Computed values

[RPA, on RPBE's structures] Li3Ir2Al3 [R3m], (0001) surface, sites: 1: adsorption energy of S in the RPA = -1.99 eV
[RPA, on RPBE's structures] Pt6Cu5In [P2/m], (100) surface, sites: 1: adsorption energy of S in the RPA = -2.07 eV
[RPA, on RPBE's structures] Cu7Al [Fm-3m], (111) surface, sites: 1: adsorption energy of S in the RPA = -1.40 eV